formula	space group	case	theory	result
rhombohedral Au$_{3}$Al$_{2}$	R-3m, no. 166	Au$_{i}^{0}$, supercell of 35 atoms	r2SCAN+SOC	density of states N(E) averaged over approximately E$_{F}$ ± 0.4 eV 0.303 states/eV per atom
orthorhombic HfNbPt$_{14}$	Cmmm, no. 65	-	r²SCAN	ρ 19.92 g/cm3; mean nearest-neighbour (NN) spacing 2.775 Å; cell length a 5.608 Å; cell length b 15.93 Å; c-axis lattice parameter 5.605 Å; average distance from Hf to its 12 nearest neighbors 2.791 Å
hexagonal Sc$_{3}$RuCo$_{2}$Sn$_{3}$	P-62m, no. 189	(10-10)-oriented surface, 6.4 Å thick film	PBEsol	specific surface energy 1.7 J/m2
tetragonal Cs$_{2}$PbCl$_{2}$At$_{2}$	I4/mmm, no. 139	-	rMS-RPBEl	calculated largest energy gap near the Fermi level 2.504 eV; calculated energy gap between occupied and unoccupied states 2.504 eV